RPBE predicts that N at a vacancy of Ir near Ir on Al's site in IrAl in Pm-3m (remark: not checked against measurements; may not be converged with the cell's size) has a formation energy relative to that of interstitial N next to a vacancy of Al of -0.93 eV. RPBE predicts that the rearranged defect that replaces one Al with N in PtAl in P2_13, no. 198 (remark: not checked against measurements) has a formation energy relative to that of interstitial N next to a vacancy of Al of -0.38 eV.